DFT results

Crystal  Space group  Functional  Remark  Maximum zone-center phonon frequency (no LO-TO splitting) [cm⁻¹]
SrMg5Sb4  P-3m1  r2SCAN+rVV10  without LO-TO splitting  257
CaTa2O6  C2/m  r²SCAN  without LO-TO splitting  863
CaLa<sub>2</sub>S<sub>4</sub> (calcium lanthanum sulfide)  I-42d  r²SCAN  without LO-TO splitting  291
IrMn<sub>2</sub>S<sub>4</sub>  P4<sub>1</sub>22  r²SCAN  without LO-TO splitting  390